DFT-r2SCAN gives the recoil ejection of F from the surface of clean Mo(100) + 2.5 F/nm² (outward normal impulse on an outermost fluorine atom bound to the surface via 2 molybdenum neighbors, 0.79 nm² simulation cell at 0 K) (remark: this method missed its lab check on differences between elements' cohesive energies) a single-point removal energy of neutral F with no geometry optimization of 5.59 eV.
DFT-PBEsol predicts that trigonal Si3N4 [P31c] (α-Si3N4-type structure) has a unit-cell parameter a of 7.775 Å and a unit-cell parameter c of 5.636 Å. Experimentally, Si3N4 (P31c) has a = 7.818, c = 5.591 Å (α, single crystal, X-ray diffraction).
DFT-r2SCAN predicts that a S substitutional on O (SO) in HfZrO4 [Pc] (O site, CN = 2 Hf + 1 Zr, ⟨d⟩ = 2.11 Å, M = 0 μB (q = +2) and 1 μB (q = +1), metastable geometry for q = +1) (remark: one charge is never the lowest (negative U); such energies were too low in their lab check) has a vertical emission energy for radiative electron capture at charge state +2 of 0.29 eV.
ωB97X-D3(BJ) gives the transition state of the gas-phase ligand exchange Ni(Me-amd)2 + BH3 → NiH(Me-amd) + BH2N(C(CH3)(NCH3))(CH3) (singlet path, step 1 of 2; Me-amd: N,N'-dimethylacetamidinate) (remark: spin-contaminated) a B-N internuclear distance for the bond formed in going from reactants to products of 1.61 Å and a MBO of the B–N bond that forms in the reaction of 0.66.